First-principles data

At the r2SCAN level, an In atom (bonded to 6 O; 3.77 Å from the defect) at interstitial H (charge +1; as a hydroxyl; nearest metals Zn at 2.4 Å, In at 2.6 Å, In at 2.7 Å, Zn at 2.9 Å and Zn at 3.0 Å) in amorphous phase of InGaZnO4 (3 K/ps quench) (remark: such values missed their lab check, which had only other elements; a learned potential made the glass) shows a ¹¹⁵In nuclear quadrupole coupling constant (C_Q) of -139 MHz and an EFG asymmetry parameter η of 0.31.
According to r2SCAN, an In atom (bonded to 5 O; 3.04 Å from the defect) at interstitial H (charge -1; as a hydroxyl; nearest metals In at 2.7 Å, In at 2.8 Å, In at 2.9 Å, In at 3.0 Å and In at 3.1 Å) in glassy In2O3 (remark: such values missed their lab check, which had only other elements; a learned potential made the glass; it may ionize in a larger cell; metals trap two of the electrons, and in HSE06 such forms are almost never as stable as charge +1; the sign means little, as η is near 1) has a ¹¹⁵In nuclear quadrupole coupling constant (C_Q) of -140 MHz and an EFG asymmetry parameter η of 0.90.